With HSE06 with spin-orbit coupling where it matters, at 300 K, we obtain for InS (Pnnm) a HSE06 hole DOS mass of 1.97 m₀. With r²SCAN, we obtain for HfBe2 (P6/mmm) a mass density of 8.33 g/cm^3, an E_compound − E_competing phases of 3 meV atom⁻¹, a cohesive energy E_c of 4.85 eV/atom and a total DOS at the Fermi energy of 0.49 per eV per atom. As measured, it has a density of 8.322 g/cm³ (X-ray density). With r2SCAN+rVV10, we obtain for TiP2O7 (Pc) an enthalpy of formation of -2.6 eV/atom. With HSE06, we obtain for NaSr2SbO (P4/mmm) (carriers: both) a smallest principal electron effective mass (HSE06) of 0.13 m₀, a largest principal electron effective mass (HSE06) of 0.31 m₀, an assured HSE06 electron DOS effective mass of 0.21 m₀, a HSE06 conduction-band complexity factor of 1, an assured electron Fermi-surface complexity factor N_v*K* at the HSE06 level of 1 and a smallest HSE06 direct gap between the first and second conduction bands near the band edge of 1.41 eV. Calculations on SnGeTe2 (Cm) (temperature: 300) with Boltzmann equation in r2SCAN yield an average lattice thermal conductivity at room temperature from the Boltzmann transport equation with r2SCAN of 1.64 W/m·K, a worst-direction phonon thermal conductivity k_ph at room temperature (Boltzmann transport, r2SCAN) of 0.98 W/m·K, a max/min LTC anisotropy at room temperature (DFT-r2SCAN + BTE) of 2.02, a ⟨Γ/ω⟩ (phonon BTE, r2SCAN, 300 K) of 2.63 % and a relative coherence contribution to the lattice thermal conductivity at room temperature (BTE, r2SCAN) of 6.20 %. Calculations on GaAlTeSe (P63mc) (scheme: MBD-FI, parts: layers) with HSE06+TS (on r2SCAN+D4's structures, with its gain from restacking) yield an exfoliation energy from HSE06 with the Tkatchenko–Scheffler correction of 19.0 meV Å⁻². With r²SCAN, we obtain for La3Ag3Sc4Ge6O24 (I4122) a cell volume per atom of 13 A^3/atom. Calculations on a (103)-oriented surface of SbTeBr (Pnma) with r2SCAN+D4 (remark: perhaps lowered by a distortion) yield a surface energy σ of 0.2 J/m^2. Calculations on LiCu3H4 (I-42m) with an optimally tuned hybrid (PBE-based) yield a tuned short-range exact-exchange mixing parameter of 23.9 % and a spread of the Wannier function used for tuning of 1.52 Å². With r²SCAN, we obtain for Zr3Nb2 (R-3m) a net spin moment of 0.0 μ_B/atom. Calculations on ordered CdTe0.75Se0.25 (P-43m) with HSE06 yield a computed energy gap of 1.4 eV. Calculations on MoO3 (P63) (wavelength: 193) with HSE06 yield a 193 nm refractive index calculated with the HSE06 hybrid functional of 1.84 and a birefringence at 193 nm from the HSE06 band structure of 0.080. Calculations on RaNbO3 (Pm-3m) with r²SCAN (remark: the magnetic order is undecided) yield a maximum local magnetic moment of 0.07 μB, a magnetization of 0.02 T, a magnitude of the spin polarisation P at the Fermi energy of 3 % and an energy change from FM to the most stable non-FM ordering of 1 meV per magnetic atom. Calculations on a (111)-oriented surface of Mo3C2 (Pmn21) with r²SCAN yield a surface energy σ of 2.7 J/m^2. Calculations on Ba2SrCa2Ge2N6 (C2/m) with r²SCAN yield a computed energy gap of 1.9 eV. With phonons alone in r2SCAN, at 300 K, we obtain for HfGe (Cmcm) a mean free path of conduction electrons at room temperature with the r2SCAN meta-GGA of 8.6 nm.